{"compound": "Ca2LaPt", "space_group": "Pnma", "method": "r²SCAN", "net magnetization [μ_B/atom]": 0.1}
{"compound": "triclinic TcPdO5", "space_group": "P1, no. 1", "method": "r²SCAN+rVV10", "net magnetization [μ_B/atom]": 0.0}
{"compound": "tetragonal NiLi5OF5", "space_group": "P4/mmm, no. 123", "method": "r²SCAN+U", "net magnetization [μ_B/atom]": 0.0}
{"compound": "triclinic NpLa3O7", "space_group": "P-1, no. 2", "method": "r²SCAN", "net magnetization [μ_B/atom]": 0.2}
{"compound": "tetragonal AuNi9Fe2", "space_group": "P4/mmm, no. 123", "method": "r²SCAN", "net magnetization [μ_B/atom]": 1.0}
{"compound": "rhombohedral TaPu3Rb3Se8", "space_group": "R-3m, no. 166", "method": "r²SCAN+rVV10", "net magnetization [μ_B/atom]": 1.1}
{"compound": "tetragonal Pt5IrNi4", "space_group": "P4/mmm, no. 123", "method": "r²SCAN", "net magnetization [μ_B/atom]": 0.5}
{"compound": "CoZn2Ga", "space_group": "Pmmn", "method": "r²SCAN", "net magnetization [μ_B/atom]": 0.0}
{"compound": "C4H6CuO6", "space_group": "P21/c", "method": "r²SCAN+rVV10", "net magnetization [μ_B/atom]": 0.1}
{"compound": "orthorhombic ZnRh3Cr2", "space_group": "Pmmm, no. 47", "method": "r²SCAN", "net magnetization [μ_B/atom]": 0.0}
{"compound": "tetragonal HgCuCs2Br6", "space_group": "I4/mmm, no. 139", "method": "r²SCAN+U+rVV10", "net magnetization [μ_B/atom]": 0.0}
{"compound": "Ti10VBi5", "space_group": "I422", "method": "r²SCAN", "net magnetization [μ_B/atom]": 0.0}
{"compound": "monoclinic TcTl2I4Br2", "space_group": "C2/m, no. 12", "method": "r²SCAN+rVV10", "net magnetization [μ_B/atom]": 0.0}
{"compound": "tetragonal FeKCs2OF5", "space_group": "I4mm, no. 107", "method": "r²SCAN+U", "net magnetization [μ_B/atom]": 0.0}
{"compound": "Zr5Fe4Ag", "space_group": "P4/mmm", "method": "r²SCAN", "net magnetization [μ_B/atom]": 0.0}
{"compound": "CaLa3N4", "space_group": "Pm-3m", "method": "r²SCAN", "net magnetization [μ_B/atom]": 0.1}
{"compound": "rhombohedral FeSiP3O11", "space_group": "R-3c, no. 167", "method": "r²SCAN+U", "net magnetization [μ_B/atom]": 0.0}
{"compound": "BaCa2MnSe4", "space_group": "Cmcm", "method": "r²SCAN+rVV10", "net magnetization [μ_B/atom]": 0.0}
{"compound": "hexagonal CaSr3Ba3", "space_group": "P63/m, no. 176", "method": "r²SCAN", "net magnetization [μ_B/atom]": 0.0}
{"compound": "monoclinic ThCe2Na3S6", "space_group": "C2/m, no. 12", "method": "r²SCAN", "net magnetization [μ_B/atom]": 0.0}
{"compound": "V2Fe", "space_group": "P-3m1", "method": "r²SCAN", "net magnetization [μ_B/atom]": 0.2}
{"compound": "tetragonal PuRb2Br6", "space_group": "P4/mnc, no. 128", "method": "r²SCAN+rVV10", "net magnetization [μ_B/atom]": 0.4}
{"compound": "monoclinic C2H8CuMoN2O4", "space_group": "P21/c, no. 14", "method": "r²SCAN+rVV10", "net magnetization [μ_B/atom]": 0.1}
{"compound": "trigonal IrRuZnBa3O9", "space_group": "P-3m1, no. 164", "method": "r²SCAN", "net magnetization [μ_B/atom]": 0.0}